Computed values

r2SCAN run on HgSiN2 (P3m1, trigonal), (11-20) facet, 4.7 Å film (remark: doubtful: the cells may differ in a second way, such as a distortion that only some of them made, so their differences needn't come from the stated change) finished: electron affinity (EA) = 5.40 eV
PBE+D3(BJ) run on Bi4SeS5 (Pm, monoclinic), two-dimensional structure, 1 layer finished: ΔHf = -0.41 eV atom⁻¹
PBE+D3(BJ) run on CdCl2-type nickel chloride (R-3m, rhombohedral), two-dimensional structure, 3 layers finished: magnetic moment per atom = 0.67 Bohr magnetons per atom
GW (G₀W₀@PBE) run on WSO6 (R-3, rhombohedral) finished: calculated Eg = 2.93 eV